According to learned potential, on a structure that it relaxed and DFT didn't, the (111) surface plane of platinum gallium silicide (PtGaSi) (F-43m) has an adsorption energy of H by a learned potential, on a structure that it relaxed and DFT didn't of -0.32 eV, an adsorption energy of CO by a learned potential, on a structure that it relaxed and DFT didn't of -0.39 eV and an adsorption energy of H less that of CO by a learned potential, on a structure that it relaxed and DFT didn't of 0.08 eV. According to learned potential, on a structure that it relaxed and DFT didn't, intermetallic Zr2RuPd2(001) (I4/mmm) has an adsorption energy of H by a learned potential, on a structure that it relaxed and DFT didn't of -0.31 eV, an adsorption energy of OH by a learned potential, on a structure that it relaxed and DFT didn't of -0.66 eV and an adsorption energy of H less that of OH by a learned potential, on a structure that it relaxed and DFT didn't of 0.35 eV. At the learned potential, on a structure that it relaxed and DFT didn't level, the (111) surface plane of rhodium copper telluride (Rh2CuTe) (Fm-3m) (slab: large) shows an adsorption energy of H by a learned potential, on a structure that it relaxed and DFT didn't of 0.02 eV, an adsorption energy of S by a learned potential, on a structure that it relaxed and DFT didn't of -0.81 eV and an adsorption energy of H less that of S by a learned potential, on a structure that it relaxed and DFT didn't of 0.82 eV. At the learned potential, on a structure that it relaxed and DFT didn't level, NiAs-type NiTe(11-20) (P63/mmc) (slab: large) shows an adsorption energy of H by a learned potential, on a structure that it relaxed and DFT didn't of 0.01 eV, an adsorption energy of O by a learned potential, on a structure that it relaxed and DFT didn't of 1.83 eV and an adsorption energy of H less that of O by a learned potential, on a structure that it relaxed and DFT didn't of -1.82 eV. At the learned potential, on a structure that it relaxed and DFT didn't level, the (010) surface of Nb6Si5 (Ccce) (slab: large) shows an adsorption energy of H by a learned potential, on a structure that it relaxed and DFT didn't of -0.32 eV. According to learned potential, on a structure that it relaxed and DFT didn't, Ga2SiO5(110) (Pnnm) (slab: large) has an adsorption energy of H by a learned potential, on a structure that it relaxed and DFT didn't of 1.02 eV. According to learned potential, on a structure that it relaxed and DFT didn't, intermetallic NiIn4(110) (Cmce) (slab: large) has an adsorption energy of H by a learned potential, on a structure that it relaxed and DFT didn't of 0.43 eV, an adsorption energy of CO by a learned potential, on a structure that it relaxed and DFT didn't of -0.09 eV and an adsorption energy of H less that of CO by a learned potential, on a structure that it relaxed and DFT didn't of 0.53 eV. According to learned potential, on a structure that it relaxed and DFT didn't, ordered Hf0.5Zr0.5Au(001) (P4mm) (slab: large) has an adsorption energy of H by a learned potential, on a structure that it relaxed and DFT didn't of 0.00 eV, an adsorption energy of OH by a learned potential, on a structure that it relaxed and DFT didn't of -0.60 eV and an adsorption energy of H less that of OH by a learned potential, on a structure that it relaxed and DFT didn't of 0.60 eV. At the learned potential, on a structure that it relaxed and DFT didn't level, the (0001) surface plane of cesium nickel arsenide (CsNi4As2) (R-3m) (slab: large) shows an adsorption energy of H by a learned potential, on a structure that it relaxed and DFT didn't of 0.32 eV, an adsorption energy of CO by a learned potential, on a structure that it relaxed and DFT didn't of -0.69 eV and an adsorption energy of H less that of CO by a learned potential, on a structure that it relaxed and DFT didn't of 1.02 eV. According to learned potential, on a structure that it relaxed and DFT didn't, intermetallic IrPd8Au3Sn12(031) (P2/m) has an adsorption energy of H by a learned potential, on a structure that it relaxed and DFT didn't of -0.19 eV, an adsorption energy of S by a learned potential, on a structure that it relaxed and DFT didn't of -0.57 eV and an adsorption energy of H less that of S by a learned potential, on a structure that it relaxed and DFT didn't of 0.39 eV. According to learned potential, on a structure that it relaxed and DFT didn't, the (0001) surface plane of cobalt germanide (Co2Ge3) (P-3m1) (slab: large) has an adsorption energy of H by a learned potential, on a structure that it relaxed and DFT didn't of -0.09 eV, an adsorption energy of S by a learned potential, on a structure that it relaxed and DFT didn't of -0.95 eV and an adsorption energy of H less that of S by a learned potential, on a structure that it relaxed and DFT didn't of 0.86 eV. According to learned potential, on a structure that it relaxed and DFT didn't, intermetallic Mg2Ni2Zn(001) (I4/mmm) has an adsorption energy of H by a learned potential, on a structure that it relaxed and DFT didn't of -0.20 eV, an adsorption energy of CO by a learned potential, on a structure that it relaxed and DFT didn't of -0.36 eV and an adsorption energy of H less that of CO by a learned potential, on a structure that it relaxed and DFT didn't of 0.15 eV.